With transition-state theory on ωB97M-V//r2SCAN+rVV10, we obtain for the reaction C5H9O2* + H* → tBuCOOH at a full inhibitor layer of pivalic acid (bound by tBuCOOH + OH* → C5H9O2* + H2O; 3.6 per nm²) on a-Al2O3 slab with 7.2 surface OH per nm² (simulation cell cross-section 1.11 nm²) (remark: r2SCAN+rVV10 missed its lab check on layers' densities and losses; one patch of a glass that a learned potential made; the slab has a lower form) a Arrhenius activation energy of the forward reaction (250 °C) of 0.93 eV, a log10 of the rate constant of the forward reaction in s⁻¹ (250 °C) of 4.5, a log10 of the reverse rate constant in s⁻¹ (250 °C) of 8.6, a Arrhenius activation energy of desorption of the gaseous product (250 °C) of 1.11 eV and a log10 of the rate constant of desorption of the gaseous product in s⁻¹ (250 °C) of 7.5.

With transition-state theory on optB88-vdW//r2SCAN+rVV10, we obtain for the reaction C4H10O3P* + H* → BuPO3H2 at a full inhibitor layer of butylphosphonic acid (bound by BuPO3H2 + OH* → PC4H10O3* + H2O; 3.3 per nm²) on amorphous HfO2 with 6.7 OH per nm² (1.19 nm² cell) (remark: r2SCAN+rVV10 missed its lab check on layers' densities and losses; an unconfirmed saddle; one patch of a glass that a learned potential made; other bonds change too; with estimated vibrations) a Arrhenius activation energy of the forward reaction (250 °C) of 0.63 eV and a log10 of the rate constant of the forward reaction in s⁻¹ (250 °C) of 7.7.